Simulation summary

r2SCAN+rVV10 predicts that wurtzite-type AlN ((0001) film, εxx = εyy = -3%) (remark: this method missed its lab check) has a kt² of 2.8 %.
LDA predicts that Ga0.75Sc0.25N (wurtzite), Lu content 2.08% of cation sites (zero external stress, random alloy modelled by one Ga35Sc12LuN48 SQS) (remark: not checked against measurements) has a kt² of 8.2 %.
r²SCAN gives AlN (wurtzite), In content 8.33% of cation sites ((0001) film, εxx = εyy = -3%, single SQS cell (Al44In4N48)) (remark: the same calculation in r2SCAN+rVV10 missed its lab check) a kt² of 2.3 %.
PBEsol predicts that ZnO (wurtzite), Be content 8.33% of cation sites ((0001) film, εxx = εyy = +2%, single SQS cell (Zn44Be4O48)) (remark: not checked against measurements) has a kt² of 10.7 %.